compound, symmetry, case, functional, remark, result
COOH(ads) on NiAl(110) with Al/Ni termination, -, -, rev-vdW-DF2, this method missed its lab check, "formation energy relative to H2O(g), CH4(g) and H2(g) 1.36 eV"
dissociative ionization of gaseous Ni(C2H4)(CO)2 to Ni(C2H4)(CO)⁺ + CO + 2e⁻ by electron impact, -, -, PBE0-D3(BJ)//ωB97X-D3(BJ), not checked against measurements; the double hybrid and the other functionals disagree, thermodynamic threshold energy at 0 K 8.65 eV
beta-Ga2O3, C2/m, "P on O's site, threefold (two tetrahedral Ga neighbors) O site, charge -1, P relaxed off the site", HSE06, -, interatomic distance from P to each of its 3 nearest Ga among the neighbours of P and of its original site 2.17 angstrom; k_stretch(P–Ga) for the 3 nearest Ga neighbouring P or its starting site 14.4 eV/Å²
monoclinic hafnia, -, "B_Hf defect, ground-state configuration in each charge state", r2SCAN, the supercell may bias an open shell's anisotropy; not checked against measurements, "dE_f/dε for biaxial strain in the (001) plane, tension positive, q = 0 17 meV/%; formation energy change per unit tensile strain under [100] uniaxial stress, defect charge 0 -27 meV/%"
monoclinic arsenic selenide, -, "Si_i defect, Δμ_i = 0 for all elements, relative to the elemental phases", rev-vdW-DF2 with HSE06 band edges, a lower state may be missing; not checked against measurements, E_form (E_F at midgap) 0.53 eV; ground-state defect charge for E_F − E_V = E_g/2 0.00 e
beta-Si3N4, P63/m, "As on Si's site, charge -1, atom: As with 3 N at 1.86 to 1.90 Å, part of the defect", HSE06 ΔSCF on r2SCAN geometries, such values missed their lab check, As 3d XPS chemical shift vs. As on the Si site (q = +1) -2.69 eV
Mo (molybdenum), Im-3m, "isotropic in-plane tensile strain, (110) orientation, out-of-plane lattice spacing optimized", r2SCAN, -, minimum acoustic tensor eigenvalue ρv² under 8% biaxial strain 31.1 GPa
adsorption system AlH3(N(CH3)3) on ruthenium (0001), -, -, rev-vdW-DF2, this method missed its lab check on binding energies, adsorption free energy in the harmonic approximation at 200 °C and 10 Pa -2.81 eV; adsorption free energy in the harmonic approximation at 300 °C and 10 Pa -2.55 eV; adsorption free energy in the harmonic approximation at 400 °C and 10 Pa -2.28 eV
SiCl4 on alpha-Al2O3(1-102) bearing 4.1 singly coordinated OH and 4.1 bridging OH per nm², -, "coverage 0.82 per nm², reacted: split into SiCl3 (on O) and Cl (on Al), 1 Si-Cl bond opened", RPBE-D3//r2SCAN+rVV10, not checked against measurements; other products may be lower, E_ads for reactive adsorption from the gas phase (negative if exothermic) -1.51 eV
Sc on Mo's site in free-standing monolayer 2H-MoSe2, -, -, r2SCAN+rVV10 + spin-orbit coupling, such values missed their lab check, transition level ε(+/0) measured from the VBM -0.27 eV; transition level ε(+/0) measured down from the CBM 1.74 eV; defect level ε(+1/0) with respect to the vacuum level -5.75 eV
"Ge(SiH3)(OH)2-SiH3 + H2O2 reaction in water (Ge–Si bond oxidation, cluster model of SiGe)", -, "with 3 extra water molecules treated explicitly, 1 mol L⁻¹ etchant, oxidation via a multistep mechanism", DLPNO-CCSD(T)/CBS//B3LYP-D4 plus ωB97M-V/SMD solvation, this method missed its lab check, "Gibbs free energy of the reactant complex relative to the separated reactants at 25 °C 21.5 kJ/mol; G_rel of the 1st TS (Si–O formation with 2-fold H transfer, 25 °C, separated reactants as reference) 98.0 kJ/mol; Gibbs free energy of the first intermediate (bond intact) relative to the separated reactants at 25 °C 83.3 kJ/mol; ΔG_TS2 relative to the free reactants (Ge-Si breaking, T = 25 °C) 90.0 kJ/mol; G(INT2) − G(separated reactants) at 25 °C (bond cleaved, no new bond in its place) 33.4 kJ/mol; Gibbs energy of the third transition state relative to the separated reactants (Ge-O forms, O-O breaks and 2 H transfers, 25 °C) 63.6 kJ/mol"
reaction Si(NCO)(g) + e⁻ → Si(g) + NCO⁺(g) + 2e⁻, -, -, PBE0-D3(BJ)//ωB97X-D3(BJ), not checked against measurements, thermodynamic threshold energy at 0 K 16.42 eV